Task: estimate the MACE-MPA-0 (machine-learned potential) result for Fe₂O₁₄P₄Sr (space group P-1, no. 2) ((001) biaxial strain, ε = +1.5%) (remark: not the ground state).
Answer: energy relative to the unstrained cell 2.565 meV/atom and mean in-plane stress, positive in tension 2.128 GPa

Q: What does rigid-ion Morse (force field) give for Mg₂O₃Zn (space group P3m1, no. 156) (-2.4% biaxial strain parallel to (0001), zero out-of-plane strain)?
A: The energy relative to the unstrained cell is 13.97 meV/atom and the mean in-plane stress, positive in tension is -8.270 GPa.